First-principles data

We ran LDA on In2GaAl2As5 [C2/m, No. 12] and found that its density of states N(E) averaged over approximately E_F ± 0.4 eV is 0.466 states/eV per atom. We ran HSE on a neutral O vacancy in BaPdSbO6 [P312] (27-atom cell) and found that its density of states N(E) averaged over approximately E_F ± 0.4 eV is 0.353 states/eV per atom. When a neutral vacant Co site (site 1 of 4) in Ti3NbCo8 [Cm, No. 8] (36 atoms per supercell) is calculated with r2SCAN+rVV10, the density of states N(E) averaged over approximately E_F ± 0.4 eV is 1.279 states/eV per atom. When Hg incorporated on the Al sublattice (site 3 of 3) in RuAl6 [Cmcm, No. 63] (substitution level 1/24) is calculated with GGA-PBEsol, the density of states N(E) averaged over approximately E_F ± 0.4 eV is 0.278 states/eV per atom.